DFT results

1. perovskite (CaTiO$_3$)_8 containing 2 Ca-site Na and 2 Ti-site Nb, one SQS realization, zero-stress geometry, s.g. P1, a ≤ b ≤ c in pseudocubic notation: DFT-PBEsol (remark: the same calculation in PBEsol on the r2SCAN+rVV10 structure missed its lab check) a-axis high-frequency permittivity ε$_∞$ 6.01, electronic dielectric constant ε$_∞$ along b 5.95, c-axis electronic dielectric constant 5.77
2. perovskite BaTiO$_3$ with 2 In substituting for Ti and 1 O vacancy per 8 formula units, zero-stress geometry in P1, lowest-energy atomic arrangement found, axes chosen so that a$_{pc}$ ≤ b$_{pc}$ ≤ c$_{pc}$: DFT (LDA) (remark: the same calculation in PBEsol on the r2SCAN+rVV10 structure missed its lab check) a-axis high-frequency permittivity ε$_∞$ 5.45, electronic dielectric constant ε$_∞$ along b 5.45, c-axis electronic dielectric constant 5.24